DFT results

Fe<sub>4</sub>PtNi<sub>3</sub> (space group I4/mmm, #139), in the unit cell of Fe<sub>4</sub>CoNi<sub>3</sub> / PBEsol / DOS within ~0.2 eV of E<sub>F</sub> 0.698 states/eV per atom / spin polarization near the Fermi level -10.97 % / maximum local spin moment 2.464 μ_B